Within LAK on r²SCAN geometries, an In atom (bonded to 6 O; 3.68 Å from the defect) at an O vacancy holding two H (charge +2; as one H on metal and a hydroxyl; the missing O was bonded to 3 In and 1 Ga; nearest metals Ga at 2.0 Å, In at 2.1 Å, In at 2.2 Å, In at 2.4 Å and In at 3.6 Å) in amorphous indium gallium oxide with an atomic In:Ga ratio of 3:1 (remark: such values missed their lab check, which had only other elements; a learned potential made the glass) is found to have a C_Q(¹¹⁵In) of 231 MHz.
The reaction Ge-Ge + NH3 → Ge-NH2 + H-Ge of one molecule with one Ge-Ge bond in amorphous GeSe (at one 2.5 Å bond picked for a low transition state, with the attacked Ge bonded to 4 Ge, and the leaving Ge to 3 Se and 1 Ge at angles of 92°, 93° and 148° to the bond) was studied in PBE0-D3(BJ) on r²SCAN+rVV10 geometries (remark: not checked against measurements; a learned potential made the glass), where its insertion energy of the intact molecule from the gas phase to a site beside the bond in the empty glass equals 0.51 eV.
Within r²SCAN ΔSCF, a Ga atom (with a share of the trapped electrons; neighbours O at 1.89, 1.94 and 2.01 Å; nearest metal Ga at 2.56 Å; 1.5 Å from the defect) at an O vacancy holding one H (charge -1; as H on metal; the missing O was bonded to 3 Ga and 1 Zn; nearest metals Ga at 1.5 Å, Ga at 1.8 Å, Zn at 2.2 Å, Ga at 2.4 Å and Zn at 3.4 Å) in amorphous InGaZnO_x (In/Ga/Zn molar ratio 1/4/1) (remark: not checked against measurements; a learned potential made the glass; it may ionize in a larger cell; metals trap two of the electrons, and in HSE06 such forms are almost never as stable as charge +1; without the cell's charged background, about 0.2 eV higher per unit of positive charge) is found to have a Ga 2p XPS binding energy shift vs. the mean over Ga atoms in the defect-free film of -0.77 eV.
Within optB86b-vdW, a bilayer of GaSe-type Ga2SSe (S-Ga-Ga-Se from the bottom) on GaS sliding from AbbA BccB to AbbA CaaC stacking (site letters run upward, cations lowercase and anions uppercase, layers constrained to equal in-plane lattice constants) (remark: not checked against measurements; sensitive to the choice of valence shells) is found to have an interlayer binding energy (in AbbA BccB stacking) of 19.01 meV/Å², a sliding barrier (out of AbbA BccB stacking) of 14.72 meV per unit cell, a sliding barrier per area (out of AbbA BccB stacking) of 1.285 meV/Å², a sliding barrier (out of AbbA CaaC stacking) of 14.48 meV per unit cell and a peak interlayer shear stress (out of AbbA BccB stacking) of 307 MPa.
an O vacancy with 2 N in place of 2 O beside it near the interface of orthorhombic Hf0.5Zr0.5O2(100) on amorphous SiO2 (at a depth of 0.7 Å in orthorhombic Hf$_{0.5}$Zr$_{0.5}$O$_{2}$, measured from interface 1) was studied in hybrid DFT (HSE06) (remark: one site in one model; involves a charge at which two N have bonded as N2 or its anion; the defect moves or rebonds away from this site), where its total spin magnetization in charge state +2 equals 0.00 μ_B.
Within ωB97M-V//ωB97X-D3(BJ), gaseous MoO2H(iPr-amd) (name: (N,N'-diisopropylacetamidinato)hydridodioxomolybdenum) is found to have an E(cation//rearranged cation) − E(cation//neutral) of -2.36 eV.
Within rev-vdW-DF2, the band of the O-H stretch of hydrogen-bonded OH bonded to Si (one mode per cell) at the reacting site after the step O-H* + O-HfI3* → (O)2HfI2* + HI (earlier: HfI4 binds at O-H and loses I as HI) on amorphous SiO2 with 4.1 OH per nm² (1.5 nm² cell) (remark: not checked against measurements; one small patch, and a learned potential made the glass; the product may have lower forms) is found to have an IR intensity per cell from the dynamic dipole normal to the surface of 1.2 km/mol.
Within DFT (r2SCAN), a Zn atom (neighbours O at 1.90, 2.00 and 2.05 Å; H at 1.62 Å; nearest metal In at 2.75 Å; 1.62 Å from the defect) at an O vacancy holding one H (charge -1; as H on metal; the missing O was bonded to 3 In and 1 Zn; nearest metals In at 2.0 Å, In at 2.0 Å, Zn at 2.3 Å, In at 2.5 Å and In at 3.7 Å) in amorphous In-Ga-Zn oxide (In:Ga:Zn = 5:1:3) (remark: such values missed their lab check; a learned potential made the glass; it may ionize in a larger cell; metals trap two of the electrons, and in HSE06 such forms are almost never as stable as charge +1; the sign means little, as η is near 1) is found to have a nuclear quadrupole coupling constant C_Q of ⁶⁷Zn of -17.1 MHz and a quadrupolar asymmetry parameter η$_{Q}$ of 0.94.
Within HSE06 on r²SCAN+rVV10 geometries, indium-doped tetragonal ZrO$_{2}$ (space group P42/nmc) with In on 6.25% of its cation sites and compensating vacancies on 1.56% of its O sites (epitaxially strained to the (111) plane of the polar phase at 0% biaxial strain, in its own lowest-energy orientation, single Zr$_{30}$In$_{2}$O$_{63}$ SQS) (remark: not checked against measurements) is found to have an offset of the highest occupied level from that of the polar Pca2_1 film, aligned at the anions of -0.13 eV and a CBM relative to the polar Pca21 film's CBM, anion-aligned of 0.15 eV.
The (Al$_{\mathrm{Si}}$–O$_{\mathrm{N}}$) defect complex in sinoite (Si$_{2}$N$_{2}$O) (charge -1, spin 1/2, about C1 symmetry, nucleus: O with 2 Si at 1.62 to 1.63 Å, 3.54 Å from the atom with the most spin) was studied in hybrid DFT (HSE06) (remark: this charge is never the stable one), where its isotropic hyperfine interaction with the oxygen-17 nucleus equals -7.08 MHz, its anisotropic ¹⁷O hyperfine coupling constant b (A∥ = a + 2b) equals -1.36 MHz, its nuclear quadrupole coupling constant of ¹⁷O equals -5.45 MHz, its electric field gradient asymmetry parameter equals 0.06, its spin-up minus spin-down electron count in the atom's Voronoi cell equals 0.036 electrons and its s contribution to the site's PAW-sphere spin magnetisation equals 0.001 electrons.
Within r²SCAN+rVV10, antipolar orthorhombic (Pbca) Hf0.5Zr0.5O2 with Ti on 12.5% of the cation sites (clamped to the polar phase's (001) plane at +2% biaxial strain, in its own lowest orientation, one quasi-random Hf14Zr14Ti4O64 cell) is found to have an effective number of nearest neighbors of Ti of 6.3, an average bond length of Ti of 2.051 Å, an effective number of nearest neighbors of Hf of 6.8, an average bond length of Hf of 2.144 Å, an effective number of nearest neighbors of Zr of 6.8 and an average bond length of Zr of 2.157 Å.
Within DFT (PBEsol), a single Nb adatom at an A step (with a square microfacet) of Os(0001) (remark: the same calculation in r2SCAN+rVV10 missed its lab check on metal adatoms) is found to have an adatom adsorption energy at the lower step edge, referenced to the isolated atom (negative if bound) of -8.999 eV.